DFT results

| formula | symmetry | theory | heat of formation [eV/atom] |
|---|---|---|---|
| InNaSiF<sub>6</sub> | P312 | PET-MAD-S 1.6 (machine-learned potential) | -3.03 |
| Al<sub>3</sub>Co<sub>2</sub>Ir | Cmmm | optB86b-vdW | -0.72 |
| Al<sub>4</sub>YSr | F-43m | DFT (PBEsol) | -0.38 |
| CGe<sub>2</sub>Pb<sub>2</sub>Si<sub>3</sub> | C2 | DFT (PBEsol) | 0.39 |